DFT results

r²SCAN+rVV10 gives the etch step (*Ge)3GeBr + HBr(g) → (*Ge)2GeBr2 + *GeH (HBr breaking the Ge-Ge back bond) on H-terminated Ge(111) (one H per surface Ge atom) (1.25 nm² slab model) a Ge-Br distance at the transition state (a bond that the reaction forms) of 3.30 Å, a Ge-H distance at the transition state (a bond that the reaction forms) of 1.79 Å, a bromine–hydrogen separation in the transition state for the bond that breaks of 2.24 Å, a TS bond distance of the Ge–Ge bond cleaved in the reaction of 2.95 Å and a TS imag. freq. (lower limit) of 325 cm-1.
r²SCAN+rVV10 gives one H2O molecule in B-doped silica glass with B/Si = 4/15 (simulated as Si₃₀B₈O₇₂) (lowest-energy site in one cell, centered 2.54 Å from the nearest atom of the pristine glass, shortest contact H–O 2.02 Å) (remark: not checked against measurements; the glass is a bond-switching model) a solution energy (relative to the free gas, negative if bound) of -0.62 eV and an E_sol(with ZPE) − E_sol(without ZPE) of 0.09 eV.
r2SCAN predicts that an O atom (bonded to 2 In and 2 Ga; 3.91 Å from the defect) at an O vacancy (charge +2; the missing O was bonded to 4 In; nearest metals In at 2.3 Å, In at 2.3 Å, In at 2.5 Å, In at 2.7 Å and Ga at 3.8 Å) in amorphous ternary oxide containing indium and gallium in a mole ratio of 2 to 1 (remark: not checked against measurements; a learned potential made the glass; without the cell's charged background, about 0.2 eV higher per unit of positive charge; with the core hole its sign may differ) has an initial-state oxygen 1s core-electron binding energy minus its mean value in the film without defects of 0.12 eV and an O 1s binding energy shift without final-state effects, relative to the same atom in the absence of the defect of 0.18 eV.
r2SCAN gives an O atom (bonded to 2 In and 1 Ga; 2.95 Å from the defect) at an O vacancy (charge 0; the missing O was bonded to 3 In; nearest metals In at 1.6 Å, In at 1.8 Å, In at 2.3 Å, Ga at 3.6 Å and In at 3.8 Å) in amorphous ternary oxide containing indium and gallium in a mole ratio of 3 to 1 (remark: not checked against measurements; a learned potential made the glass; with the core hole its sign may differ) an initial-state oxygen 1s core-electron binding energy minus its mean value in the film without defects of -0.11 eV and an O 1s binding energy shift without final-state effects, relative to the same atom in the absence of the defect of 0.03 eV.
PBEsol ΔSCF on r²SCAN+rVV10 geometries predicts that a C atom (bonded to H and 2 C, and to Co of the surface; C-C 1.43 to 1.44 Å, C-surface Co 2.36 Å; one of 2 alike) of intact adsorbed PhSH on bare (0001)-oriented cobalt surface (adsorbed at an areal density of 1.19/nm²) (remark: its lab check passed, but had no case like this; at best metastable, as a reacted form is lower) has a BE(C 1s) relative to the Fermi edge with single-line experimental calibration of 284.88 eV.
rev-vdW-DF2 gives the band of the bend of OH bonded to Ga and In (the highest in wavenumber of 3 such; one mode per cell) at the reacting site before the step O-H* + O-AlMe2* → (O)2AlMe* + CH4 (earlier: AlMe3 monomer binds at O-H and loses Me as CH4) on amorphous InGaZnO4 with 6.9 OH per nm² (1.2 nm² cell) (remark: such values missed their lab check in r2SCAN+rVV10; one small patch, and a learned potential made the glass) an ω_harm of 1029 cm-1.
harmonic transition-state theory on r²SCAN+rVV10//rev-vdW-DF2 predicts that the reaction CHCHCCHCCHCH* → CHCHCCHC* + C₂H₂* on Al/Cu-terminated η2-CuAl(001) (axes b < c < a) (remark: the same calculation in rev-vdW-DF2 missed its lab check on barriers) has a decadic logarithm of the forward rate coefficient in s⁻¹ at 200 °C of -8.0, a decadic logarithm of the forward rate coefficient in s⁻¹ at 300 °C of -4.3, a decadic logarithm of the forward rate coefficient in s⁻¹ at 400 °C of -1.7 and a log10 k_b (s⁻¹ per site, unit coverages) at 300 °C of 4.6.
ωB97X-D3(BJ) gives the prereaction complex for the ligand exchange ScH₂Cl(g) + BH₃(g) → ScH₃(g) + BH₂Cl(g) (singlet state) a Mayer bond order of the additional H–B bond between the two reactants of 0.76 and a Hirshfeld charge of the first reactant fragment of 0.19 e.
LAK on r²SCAN geometries predicts that an O atom (bonded to 3 In and 1 Zn; 3.91 Å from the defect) at interstitial H (charge +1; as a hydroxyl; nearest metals Zn at 2.4 Å, Zn at 2.5 Å, In at 2.6 Å, Zn at 2.6 Å and Zn at 3.0 Å) in amorphous ternary oxide containing indium and zinc in a mole ratio of 2 to 1 (remark: such values missed their lab check; a learned potential made the glass) has a ¹⁷O C_Q of -2.40 MHz.
r2SCAN predicts that an O atom (bonded to 3 Ga; 2.60 Å from the defect) at an O vacancy holding one H (charge +1; as H on metal; the missing O was bonded to 3 Ga; nearest metals Ga at 1.6 Å, Ga at 2.0 Å, Ga at 3.0 Å, Ga at 3.1 Å and Zn at 3.3 Å) in amorphous ternary oxide containing gallium and zinc in a mole ratio of 5 to 1 (remark: such values missed their lab check; a learned potential made the glass; includes a lasting rearrangement of the glass) has a ¹⁷O C_Q of 4.22 MHz and a quadrupolar asymmetry parameter η_Q of 0.42.
r²SCAN + Landauer transport predicts that interstitial O in a bcc W Σ27 (1 -4 1)/(-11 -4 5) asymmetric GB with 35.4° misorientation (site no. 80 of 88 in order of increasing energy from a machine-learning potential, 0.78 solutes per nm²) (remark: this method missed its lab check on pure metals' clean boundaries; it moved off that site as it relaxed) has a Δγ_GB (specific resistance change from the clean GB) of 0.206 fΩ m², a Sharvin-corrected specific resistance of 1.66 fΩ m², an average reflection probability R for electrons incident from the (1 -4 1) grain of 59.2 %, an average reflection probability R for electrons incident from the (-11 -4 5) grain of 58.2 % and a conductance per area from the Landauer formula of 0.3538 ×10¹⁵ S/m².
r2SCAN predicts that H hopping between interstitial positions in tetragonal TiTaN₂ (I4₁/amd) (at the energy maximum along the (001) in-plane migration path, H 1-fold coordinated by N) (remark: the real crystal is probably full of vacancies, unlike this ideal one) has a lower local-mode energy ħω_⊥ of hydrogen transverse to the path (frozen host) of 161 meV and an energy ħω of the higher of the two H modes transverse to the diffusion path (frozen lattice) of 177 meV.